Simulation summary

## AlN (space group P63mc) doped with 3.0×10²¹ cm⁻³ Se (6.25% of the N sublattice), periodic neutral impurities, r2SCAN lattice of the undoped host, spin-orbit coupling neglected
HSE06 on r2SCAN geometries results
remark: not checked against measurements; the structure may be peculiar to so small a cell
mean energy of the minority-spin Se p level in the valence band (above the valence band edge): -0.280 eV
bottom of the minority-spin Se p level in the valence band (above the valence band edge): -0.49 eV
top of the minority-spin Se p level in the valence band (above the valence band edge): -0.15 eV
filling of the minority-spin Se p level in the valence band: 100 %
share on Se of the minority-spin Se p level in the valence band: 29 %